Calculated properties

According to SevenNet-0 (machine-learned potential), Rb2SrF2I2 [I4/mmm, No. 139] has a ΔE_f of -2.48 eV/atom.